DFT results

CrBiCl6 (No. 5) was studied in optB88-vdW+U, where its calculated band gap equals 2.16 eV.
ordered In0.625Ga0.375Se0.875S0.125 (No. 156) (under biaxial strain of +1.6% in the (0001) plane) was studied in rev-vdW-DF2 (remark: doubtful: the gap is so narrow that the bands may be crossed or inverted), where its calculated band gap equals 0.14 eV.
Within PBEsol, In2CF2 (P-3m1) is found to have a formation energy of -0.78 eV/atom.
Within r2SCAN, CoTa (No. 123) (remark: not the ground state) is found to have a density of states within about 0.2 eV of the Fermi level of 0.303 states/eV per atom, a mean Fermi velocity of 4.698 10⁵ m/s, a spin polarisation near the Fermi level of 35.49 % and a largest spin moment on one atom of 1.671 μB.
Within HSE06, CdLaCsSe3 (No. 63) is found to have a calculated band gap of 3.09 eV.
Within r2SCAN, AgGdOSe (No. 129) is found to have a formation energy of -2.14 eV/atom.
NiHfSr2O6 (No. 123) (P4/mmm chemical order, 67% hetero-pairs) was studied in r2SCAN, where its calculated band gap equals 0.00 eV.
BiInKCs (No. 160) (under 2 GPa pressure) was studied in BLYP, where its hole mass (harmonic mean over directions) equals 0.666 m_e.
Sn3CGe2 (No. 115) was studied in PBEsol, where its density of states within about 0.4 eV of the Fermi level equals 0.170 states/eV per atom.
Within PET-MAD-S 1.6 (machine-learned potential), Sc2Rb2P2S (No. 139) is found to have a formation energy of -1.17 eV/atom.
NbReVS6 (No. 8) was studied in r2SCAN+D3(BJ), where its calculated band gap equals 0.00 eV.
ordered Hf0.5Ti2.5C2 (No. 156) was studied in MACE-MPA-0 (machine-learned potential), where its formation energy equals -0.71 eV/atom.